trigonal ordered Mg₀.₇₅Zn₀.₂₅O [P3̄m1] (P3̄m1-type order, 50% pairs of dissimilar atoms) was studied in SevenNet-l3i5+D3(BJ) (machine-learned potential), where its ΔEf equals -2.42 eV per atom.